DFT results

A Sb atom (in C2H7NSSb; bonded to N and S, and to O of the surface) of the adsorbed product of the step O-Sb(NMe2)2* + H2S → O-Sb(NMe2)(SH)* + HNMe2 (earlier: Sb(NMe2)3 binds at O-H and loses NMe2 as HNMe2) on (101) face of alpha-cristobalite SiO2 carrying 4.9 hydroxyls per square nanometre as single silanols (adsorption density 0.61 nm⁻²) was studied in r2SCAN ΔSCF on r2SCAN+rVV10 geometries (remark: its lab check passed, but had no case like this; its calibration, in a metal, may not carry over; the product may have lower forms; less sure, as electrons probably drifted into a level that the hole pulls down), where its Sb 3d5/2 core ionization energy (relative to the vacuum level of the surface with no adsorbate, calibrated using one experimental peak) equals 535.91 eV.
Fe 5-mer on monolayer hexagonal BN (not reacted with the substrate) was studied in GGA-PBEsol (remark: the same calculation in r2SCAN+rVV10 missed its lab check), where its total energy difference, heaped or upright configuration minus flat-lying configuration equals -0.89 eV.
Within r²SCAN, P21/c ZrO2 with 3.12% of the cations replaced by Ba and 6.25% by Nb (fully relaxed, single Zr29Nb2BaO64 SQS) (remark: not checked against measurements) is found to have a theoretical bandgap energy (counting any defect levels) of 3.2 eV.
Within r2SCAN with HSE06 band edges, Y on Ti's site in anatase TiO2 in I41/amd (remark: less sure for a partly filled d or f shell; the host's gap is unsure; the carriers probably lie mostly on the host's atoms; this method missed its lab check) is found to have a (2+/+) level relative to the valence band maximum of 0.63 eV, a (2+/+) level's depth below the conduction band minimum of 3.00 eV, a (+/-) level relative to the valence band maximum of 0.88 eV and a (+/-) level's depth below the conduction band minimum of 2.75 eV.
An Ag dopant on an As site (Ag_As) in monoclinic arsenic selenide in P2_1/c (at the 4e position coordinated by 3 Se atoms, mean bond length 2.42 Å, using elemental reservoirs) was studied in rev-vdW-DF2 with HSE06 band edges (remark: not checked against measurements), where its E_form (EF at midgap) equals 1.28 eV and its favoured charge state with the Fermi energy at the middle of the band gap equals 0.00 e.
Within ωB97M-V//ωB97X-D3(BJ), the gas-phase dissociation Sn(dmae)2⁻ (rearranged) → Sn(dmae)⁻ (rearranged) + dmae (dmae: 2-dimethylaminoethoxo) (remark: not checked against measurements; the ion is at best metastable) is found to have an energy change on dissociation at 0 K of 3.43 eV.
Within r2SCAN+rVV10, the etch step F2(g) → F (on a further Ge) + F (on a further Si), with the surface's Ge-Si parted (the first reaction of F2 near the Si-Ge back bond of (*Ge)SiF3; once the site has reacted with 2 F2) on Si0.5Ge0.5(100)-(2×1) surface, each dimer atom capped by one F (near the site: one Ge atom starts bonded to Si at 2.36, Ge at 2.43, Ge at 2.44, Ge at 2.45 Å, 1.22 nm² cell) (remark: one random arrangement of the alloy) is found to have a ZPE correction to the adsorption energy before reaction of 0.02 eV and a difference in zero-point vibrational energy between the product and the separated reactants of 0.06 eV.
Within r²SCAN, tetragonal (P42/nmc) ZrO2 with Sn on 6.25% of the cation sites (clamped to the polar phase's (001) plane at 0% biaxial strain, in its own lowest orientation, one quasi-random Zr30Sn2O64 cell) (remark: not checked against measurements) is found to have a theoretical bandgap energy (counting any defect levels) of 4.6 eV.
the reaction SiH3CH3* → CH3* + SiH3* on Ni-terminated δ-Ni2Si(100) (axes b < a < c) precovered with 7.6 CH3 per nm² (supercell area of 1.05 nm²) was studied in rev-vdW-DF2 (remark: this method missed its lab check on clean surfaces' barriers; the layer rearranges into a higher form than its reference, and a lower one may exist; the search may have missed a lower arrangement of the layer; only an estimate, as no saddle converged), where its ETS − EIS, with the adsorbed reactant as initial state equals 2.33 eV, its reverse activation barrier from the separately adsorbed products equals 1.02 eV and its apparent activation energy relative to the gas-phase reactant equals 2.09 eV.
A Hf dopant on an Al site (Hf_Al) in AlN (aluminum nitride) (total magnetic moment 0 μB for q = +1 and 1 μB for q = 0) was studied in HISS (remark: such values missed their lab check), where its vertical emission energy for recombination of a conduction band electron with the defect in charge state +1 equals 0.30 eV, its vertical defect-to-conduction-band transition energy, initial charge 0 equals 2.31 eV, its Eem^vert (h⁺ capture, initial q = 0) equals 4.31 eV and its vertical absorption energy for exciting a valence band electron to the defect at charge +1 equals 6.31 eV.
A surface Co atom (bonded to 9 Co, and to O of the adsorbate; 0.1 Å above the adsorbate-free surface's top heavy atom; one of 2 alike) beside the adsorbed product of the step OH* → O* + H* (earlier: OH is adsorbed alone) on bare (0001)-oriented cobalt surface (adsorption density 1.19 nm⁻²) was studied in RPBE ΔSCF on r2SCAN+rVV10 geometries (remark: the product may have lower forms; about the mean of a spin-split line), where its Co 2p3/2 binding energy shift relative to the substrate peak equals 0.03 eV.
the gas-phase dissociation NbCl4(NEtMe) → NbCl3(NEtMe) + Cl was studied in PBE0-D3(BJ)//ωB97X-D3(BJ) (remark: not checked against measurements), where its bond strength (BDE, 0 K) equals 3.03 eV.
Within LAK, CoPtO2 (platinum cobaltate) in R-3m (remark: not checked against measurements) is found to have an areal ballistic conductance for transport normal to the (0001) plane of 0.0103 ×10¹⁵ S/m², an areal ballistic conductance for transport normal to the (10-10) plane of 0.406 ×10¹⁵ S/m², an areal ballistic conductance for transport normal to the (11-20) plane of 0.443 ×10¹⁵ S/m², an areal ballistic conductance for transport normal to the (10-11) plane of 0.402 ×10¹⁵ S/m² and an average Sharvin conductance per unit area over all plane orientations of 0.335 ×10¹⁵ S/m².
Within transition-state theory on rev-vdW-DF2 with r2SCAN+rVV10's prefactor, a single Au adatom on graphene under 1.5% of biaxial tension (remark: the same calculation in r2SCAN+rVV10 missed its lab check on barriers; only a scale, as the barrier is under 3 kT) is found to have a single-path hopping rate in the most favorable direction at 25 °C of 1.5e+11 s⁻¹, a single-path hopping rate in the most favorable direction at 100 °C of 2e+11 s⁻¹, a single-path hopping rate in the most favorable direction at 250 °C of 2.8e+11 s⁻¹ and a single-path hopping rate in the most favorable direction at 400 °C of 3.3e+11 s⁻¹.
Within PBE0-D3(BJ)//ωB97X-D3(BJ), the gas-phase conversion of W(NH2)2Cl4 to W(NH2)3Cl3 via protonolysis by NH3 with release of HCl (remark: the same calculation in ωB97M-V missed its lab check on transition metals' reaction enthalpies) is found to have a ΔrH(298 K) of 14.4 kJ mol⁻¹.
The Si–F complex (Si_La–F_O) in hexagonal lanthana in P-3m1 (charge +2, at a 6-fold site of O, Cs symmetry, local vibrational mode: the highest of 4) was studied in r²SCAN (remark: its lab check passed, but had no case like this), where its change in harmonic wavenumber when the defect's silicon-28 atom is replaced by silicon-30 equals -13.6 cm-1 and its ¹⁶O → ¹⁸O isotope shift of the harmonic frequency for an O atom 1.65 Å from the defect Si atom equals -14.3 cm-1.
Within r²SCAN, an O atom (bonded to 3 In; 2.91 Å from the defect) at an O vacancy holding one H (charge -1; as H on metal; the missing O was bonded to 3 In and 1 Ga; nearest metals In at 2.2 Å, In at 2.6 Å, Ga at 2.7 Å, In at 2.8 Å and In at 3.3 Å) in amorphous In-Ga-Zn oxide (In:Ga:Zn = 5:1:6) (remark: such values missed their lab check; a learned potential made the glass; it may ionize in a larger cell; metals trap two of the electrons, and in HSE06 such forms are almost never as stable as charge +1) is found to have a nuclear quadrupole coupling constant C_Q of ¹⁷O of 5.48 MHz and an electric-field-gradient (EFG) asymmetry η of 0.53.
halite-structure MgO with 1 Ti at Mg sites plus 1 Mg vacancy, 16 formula units per cell (lowest-energy configuration found, zero stress, space group I4/mmm, pseudocubic axes with a ≤ b ≤ c) was studied in GGA-PBEsol (remark: not checked against measurements), where its a-axis length equals 4.207 Å, its b-axis length equals 4.207 Å, its cell length c equals 4.227 Å and its Vf.u. equals 18.70 Å³.
Within LAK on r2SCAN geometries, a Zn atom (bonded to 5 O at 1.94 to 2.16 Å) in a-InGaZnO (In:Ga:Zn = 2:1:3) (quenched structure 6, no defects) (remark: such values missed their lab check; a learned potential made the glass) is found to have a ⁶⁷Zn NQCC (C_Q) of -14.8 MHz.
initially bare α-Al2O3(1-102), after replacing 12.3 O per nm² by S (1.22 nm² supercell) was studied in HSE06//r2SCAN+rVV10 (remark: a rebuilt layer, which a real surface needn't reach), where its valence band edge of the top half of the slab, referenced to the vacuum level equals -7.03 eV and its lowest unoccupied eigenvalue of the upper half of the slab, aligned to the vacuum level equals -3.15 eV.
Within HSE06 on r2SCAN geometries, an H atom (neighbours Ga at 1.68 Å (which has 3 O), Ga at 1.75 Å (4 O); nearest O at 2.67 and 2.71 Å) at an O vacancy holding two H (charge +2; as one H on metal and a hydroxyl; the missing O was bonded to 2 Ga and 1 Zn; nearest metals Ga at 1.8 Å, Ga at 1.9 Å, Zn at 3.2 Å, Ga at 3.4 Å and Ga at 3.5 Å) in amorphous GaZnO_x (Ga/Zn = 2/1) (remark: such values missed their lab check, which had only other elements; a learned potential made the glass) is found to have a ²H C_Q of 0.088 MHz and an electric-field-gradient (EFG) asymmetry η of 0.10.
C on O's site next to Sn on Ga's site in beta-Ga2O3 in C2/m (in its lowest form at each charge) was studied in DD-r2SCAN (remark: not checked against measurements), where its minimum eigenvalue of the elastic dipole tensor P(q = -1), electron chemical potential at the VBM (positive for a defect that expands the host) equals 17.2 eV, its intermediate principal value of the elastic dipole tensor (positive = expansive) for charge state -1, Fermi level at the VBM equals 20.2 eV and its elastic dipole tensor, max. principal value (q = -1, EF at VBM, > 0 for expansion) equals 21.8 eV.
Within r²SCAN, Pb-doped InAs (F-43m, 6.25% of In sites substituted, 1.1×10²¹ cm⁻³) (ordered doping with neutral centers, lattice parameters constrained to undoped r2SCAN+rVV10 values, excluding spin-orbit coupling) (remark: not checked against measurements; the doped cell's gap is inverted; its carriers are neither clearly free nor bound) is found to have a projection of the CBM state onto Pb of 6.1 % and a conduction-band-edge spin splitting ΔEc (minority − majority) of 0.061 eV.
The Sc–Ga complex (Sc_Mg–Ga_Mg) in MgO (magnesium oxide) (charge +1, spin 1/2, about C2v symmetry, nucleus: Sc with 6 O at 2.09 to 2.12 Å, part of the defect, 3.07 Å from the atom with the most spin) was studied in DD-PBE0 on HSE06 geometries (remark: transition-metal guests' couplings missed their lab check; this charge is never the stable one), where its Fermi contact hyperfine coupling of ⁴⁵Sc equals 3.70 MHz and its axial ⁴⁵Sc HFC parameter b (A∥ = A_iso + 2b) equals 0.56 MHz.